Simulation summary

| crystal | space group | functional | bulk modulus K [GPa] |
|---|---|---|---|
| Zn2In2Se5 | R3m, no. 160 | r2SCAN+rVV10 | 52 |
| Sr6Ag5Zn | Cmmm, no. 65 | r²SCAN | 31 |
| NaZn2(SO3)2(OH)·H2O | P-1, no. 2 | r2SCAN+rVV10 | 53 |
| Ba2Pt6AsP | R-3m | r²SCAN | 125 |